DFT results

the aqueous cleavage of the Si-O bond of Si(OSiH3)(OH)2-OH (a cluster model of SiO2) by H3PO4 with H3O⁺, 3 further explicit waters, etchant at 1 mol/L, its parts already together, associative path
functional: ωB97M-V/C-PCM//B3LYP-D4
remark: this method missed its lab check; the change with temperature is unreliable
log10 of the Eyring rate per bond in s⁻¹ (80 °C, 1 mol/L of preassociated etchant): 0.3
log10 of the Eyring rate per bond in s⁻¹ (160 °C, 1 mol/L of preassociated etchant): 0.7

non-crystalline In-Ga oxide of metal composition In:Ga = 1:2, In atom (bonded to 6 O at 2.10 to 2.36 Å), defect-free, melt-quenched sample 6
functional: LAK on r2SCAN geometries
remark: such values missed their lab check, which had only other elements; a learned potential made the glass
quadrupole coupling C_Q of ¹¹⁵In: 269 MHz